Computed values

DFT (r2SCAN) predicts that an O atom (bonded to 2 In, 1 Ga and 1 Zn; 3.24 Å from the defect) at an O vacancy holding two H (charge +2; as one H on metal and a hydroxyl; the missing O was bonded to 2 In and 2 Zn; nearest metals In at 2.0 Å, Zn at 2.5 Å, In at 2.8 Å, Zn at 3.1 Å and Zn at 3.5 Å) in amorphous In-Ga-Zn oxide (In:Ga:Zn = 1:1:2) (remark: such values missed their lab check; a learned potential made the glass) has an electric quadrupole coupling constant C_Q of the O-17 nucleus of 1.66 MHz and an EFG tensor asymmetry of 0.85.

r2SCAN with semicore states gives an O atom (bonded to 4 In at 2.12 to 2.35 Å) in amorphous InGaZnO_x (In/Ga/Zn molar ratio 3/1/1) (defect-free, melt-quenched sample 2) (remark: such values missed their lab check; a learned potential made the glass) an electric quadrupole coupling constant C_Q of the O-17 nucleus of 1.30 MHz.

HSE06 on r2SCAN geometries gives an O atom (bonded to 2 In and 1 Ga; 1.78 Å from the defect) at interstitial H (charge -1; as a hydroxyl; nearest metals Zn at 2.5 Å, Ga at 2.8 Å, In at 2.8 Å, In at 3.0 Å and In at 3.0 Å) in amorphous InGaZnO_x (In/Ga/Zn molar ratio 2/1/1) (remark: such values missed their lab check; a learned potential made the glass; it may ionize in a larger cell; metals trap two of the electrons, and in HSE06 such forms are almost never as stable as charge +1) an electric quadrupole coupling constant C_Q of the O-17 nucleus of -4.28 MHz.

DFT (r2SCAN) gives an O atom (bonded to 2 Ga and 2 Zn; 2.52 Å from the defect) at an O vacancy holding one H (charge -1; as H on metal; the missing O was bonded to 1 Ga and 3 Zn; nearest metals Zn at 1.5 Å, Zn at 1.6 Å, Zn at 1.8 Å, Zn at 2.0 Å and Zn at 3.3 Å) in non-crystalline Ga-Zn oxide of metal composition Ga:Zn = 1:2 (remark: such values missed their lab check; a learned potential made the glass; metals trap two of the electrons, and in HSE06 such forms are almost never as stable as charge +1) an electric quadrupole coupling constant C_Q of the O-17 nucleus of -2.82 MHz and an EFG tensor asymmetry of 0.57.

r2SCAN with semicore states predicts that an O atom (bonded to 1 In and 2 Ga at 1.92 to 2.12 Å) in amorphous InGaZnO4 of low density (5.53 g/cm³) (defect-free, quenched sample 6) (remark: such values missed their lab check; a learned potential made the glass) has an electric quadrupole coupling constant C_Q of the O-17 nucleus of 6.49 MHz.

LAK on r2SCAN geometries gives an O atom (bonded to 4 In at 2.10 to 2.30 Å) in amorphous In₂O₃ (defect-free, melt-quenched sample 1) (remark: such values missed their lab check; a learned potential made the glass) an electric quadrupole coupling constant C_Q of the O-17 nucleus of 3.02 MHz.

DFT (r2SCAN) gives an O atom (bonded to 1 In, 1 Ga and 1 Zn at 1.88 to 2.15 Å) in amorphous InGaZnO_x (In/Ga/Zn molar ratio 5/1/6) (defect-free, melt-quenched sample 4) (remark: such values missed their lab check; a learned potential made the glass; the sign means little, as η is near 1) an electric quadrupole coupling constant C_Q of the O-17 nucleus of 4.59 MHz and an EFG tensor asymmetry of 0.95.

DFT (r2SCAN) gives an O atom (bonded to 3 In; to 4 In without the defect; 2.99 Å from the defect) at an O vacancy (charge +2; the missing O was bonded to 2 In, 1 Ga and 1 Zn; nearest metals Ga at 2.1 Å, In at 2.4 Å, In at 2.5 Å, Zn at 2.7 Å and In at 3.0 Å) in amorphous In-Ga-Zn oxide (In:Ga:Zn = 4:2:3) (remark: such values missed their lab check; a learned potential made the glass) an electric quadrupole coupling constant C_Q of the O-17 nucleus of -3.47 MHz and an EFG tensor asymmetry of 0.87.

DFT (r2SCAN) gives an O atom (bonded to 1 In and 3 Zn; 3.28 Å from the defect) at an O vacancy (charge 0; the missing O was bonded to 4 Zn; nearest metals Zn at 1.5 Å, Zn at 1.8 Å, Zn at 1.9 Å, Zn at 3.2 Å and Zn at 3.3 Å) in amorphous InGaZnO_x (In/Ga/Zn molar ratio 1/1/4) (remark: such values missed their lab check; a learned potential made the glass) an electric quadrupole coupling constant C_Q of the O-17 nucleus of 2.10 MHz and an EFG tensor asymmetry of 0.57.

LAK on r2SCAN geometries predicts that an O atom (bonded to 2 In and 2 Ga; 2.58 Å from the defect) at an O vacancy holding one H (charge +1; as H on metal; the missing O was bonded to 1 In and 3 Ga; nearest metals Ga at 1.8 Å, In at 2.0 Å, Ga at 2.5 Å, Ga at 2.7 Å and Ga at 3.0 Å) in amorphous In-Ga oxide (In:Ga = 1:1) (remark: such values missed their lab check; a learned potential made the glass) has an electric quadrupole coupling constant C_Q of the O-17 nucleus of -2.82 MHz.

DFT (r2SCAN) gives an O atom (bonded to 3 In and 1 Zn at 1.94 to 2.31 Å) in amorphous InGaZnO_x (In/Ga/Zn molar ratio 5/1/3) (defect-free, melt-quenched sample 4) (remark: such values missed their lab check; a learned potential made the glass) an electric quadrupole coupling constant C_Q of the O-17 nucleus of 2.73 MHz and an EFG tensor asymmetry of 0.71.

LAK on r2SCAN geometries gives an O atom (bonded to 2 In and 1 Zn; to 2 In, 1 Ga and 1 Zn without the defect; 3.10 Å from the defect) at interstitial H (charge -1; as a hydroxyl; nearest metals Ga at 2.4 Å, Ga at 2.4 Å, Ga at 2.5 Å, In at 2.7 Å and In at 2.9 Å) in amorphous In-Ga-Zn oxide (In:Ga:Zn = 1:4:1) (remark: such values missed their lab check; a learned potential made the glass; metals trap two of the electrons, and in HSE06 such forms are almost never as stable as charge +1; includes a lasting rearrangement of the glass) an electric quadrupole coupling constant C_Q of the O-17 nucleus of 4.55 MHz.

HSE06 on r2SCAN geometries gives an O atom (bonded to 1 In, 2 Ga and 1 Zn at 1.88 to 2.30 Å) in amorphous InGaZnO_x (In/Ga/Zn molar ratio 1/3/2) (defect-free, melt-quenched sample 3) (remark: such values missed their lab check; a learned potential made the glass) an electric quadrupole coupling constant C_Q of the O-17 nucleus of -2.02 MHz.

HSE06 on r2SCAN geometries predicts that an O atom (bonded to 3 Ga; 3.30 Å from the defect) at an O vacancy (charge 0; the missing O was bonded to 2 Ga; nearest metals Ga at 1.3 Å, Ga at 1.6 Å, Ga at 3.0 Å, Ga at 3.5 Å and Ga at 3.7 Å) in amorphous Ga₂O₃ (remark: such values missed their lab check; a learned potential made the glass; includes a lasting rearrangement of the glass) has an electric quadrupole coupling constant C_Q of the O-17 nucleus of 3.84 MHz.

HSE06 on r2SCAN geometries predicts that an O atom (bonded to 4 Zn; 2.93 Å from the defect) at an O vacancy holding one H (charge -1; as H on metal; the missing O was bonded to 1 Ga and 2 Zn; nearest metals Ga at 1.5 Å, Zn at 1.7 Å, Zn at 1.8 Å, Zn at 2.7 Å and Ga at 3.3 Å) in amorphous In-Ga-Zn oxide (In:Ga:Zn = 1:3:6) (remark: such values missed their lab check; a learned potential made the glass; metals trap two of the electrons, and in HSE06 such forms are almost never as stable as charge +1) has an electric quadrupole coupling constant C_Q of the O-17 nucleus of 2.46 MHz.

LAK on r2SCAN geometries gives an O atom (bonded to 1 In and 2 Ga; 3.53 Å from the defect) at interstitial H (charge +1; as a hydroxyl; nearest metals Ga at 2.4 Å, Zn at 2.7 Å, In at 2.7 Å, Ga at 2.8 Å and In at 3.0 Å) in amorphous InGaZnO_x (In/Ga/Zn molar ratio 1/2/1) (remark: such values missed their lab check; a learned potential made the glass) an electric quadrupole coupling constant C_Q of the O-17 nucleus of 5.39 MHz.

DFT (r2SCAN) predicts that an O atom (bonded to 3 In and 1 Ga; 3.12 Å from the defect) at interstitial H (charge -1; as a hydroxyl; nearest metals Ga at 2.5 Å, In at 2.6 Å, In at 2.7 Å, Ga at 2.8 Å and In at 3.1 Å) in amorphous InGaZnO_x (In/Ga/Zn molar ratio 4/1/1) (remark: such values missed their lab check; a learned potential made the glass; metals trap two of the electrons, and in HSE06 such forms are almost never as stable as charge +1; includes a lasting rearrangement of the glass) has an electric quadrupole coupling constant C_Q of the O-17 nucleus of -1.31 MHz and an EFG tensor asymmetry of 0.74.

LAK on r2SCAN geometries gives an O atom (bonded to 2 In and 1 Ga at 1.79 to 2.12 Å) in non-crystalline In-Ga oxide of metal composition In:Ga = 3:1 (defect-free, melt-quenched sample 2) (remark: such values missed their lab check; a learned potential made the glass) an electric quadrupole coupling constant C_Q of the O-17 nucleus of 4.20 MHz.

HSE06 on r2SCAN geometries predicts that an O atom (bonded to 3 In; 3.66 Å from the defect) at an O vacancy (charge 0; the missing O was bonded to 3 In; nearest metals In at 1.3 Å, In at 1.9 Å, In at 2.5 Å, In at 3.6 Å and In at 3.6 Å) in amorphous InGaZnO_x (In/Ga/Zn molar ratio 10/1/1) (remark: such values missed their lab check; a learned potential made the glass; includes a lasting rearrangement of the glass) has an electric quadrupole coupling constant C_Q of the O-17 nucleus of 4.48 MHz.

LAK on r2SCAN geometries predicts that an O atom (bonded to 4 In at 2.03 to 2.35 Å) in amorphous InGaZnO_x (In/Ga/Zn molar ratio 2/1/3) (defect-free, melt-quenched sample 2) (remark: such values missed their lab check; a learned potential made the glass) has an electric quadrupole coupling constant C_Q of the O-17 nucleus of -1.50 MHz.

LAK on r2SCAN geometries gives an O atom (bonded to 3 Ga; 2.79 Å from the defect) at an O vacancy (charge +2; the missing O was bonded to 4 Ga; nearest metals Ga at 2.1 Å, Ga at 2.1 Å, Ga at 2.1 Å, Ga at 2.2 Å and Ga at 3.3 Å) in non-crystalline In-Ga oxide of metal composition In:Ga = 1:2 (remark: such values missed their lab check; a learned potential made the glass) an electric quadrupole coupling constant C_Q of the O-17 nucleus of 6.55 MHz.

LAK on r2SCAN geometries gives an O atom (bonded to 1 Ga and 3 Zn; 3.12 Å from the defect) at interstitial H (charge -1; as H on metal; nearest metals Zn at 1.6 Å, Zn at 1.7 Å, Zn at 2.2 Å, Zn at 2.8 Å and Zn at 3.2 Å) in non-crystalline Ga-Zn oxide of metal composition Ga:Zn = 1:5 (remark: such values missed their lab check; a learned potential made the glass; usually not the lowest form at this charge; includes a lasting rearrangement of the glass) an electric quadrupole coupling constant C_Q of the O-17 nucleus of 1.22 MHz.

DFT (r2SCAN) gives an O atom (bonded to 1 In and 3 Zn at 1.95 to 2.39 Å) in amorphous InGaZnO_x (In/Ga/Zn molar ratio 3/1/2) (defect-free, melt-quenched sample 1) (remark: such values missed their lab check; a learned potential made the glass; the sign means little, as η is near 1) an electric quadrupole coupling constant C_Q of the O-17 nucleus of 3.02 MHz and an EFG tensor asymmetry of 0.95.

LAK on r2SCAN geometries predicts that an O atom (bonded to 3 In and 1 Zn at 1.98 to 2.22 Å) in amorphous InGaZnO_x (In/Ga/Zn molar ratio 2/3/1) (defect-free, melt-quenched sample 2) (remark: such values missed their lab check; a learned potential made the glass) has an electric quadrupole coupling constant C_Q of the O-17 nucleus of 1.31 MHz.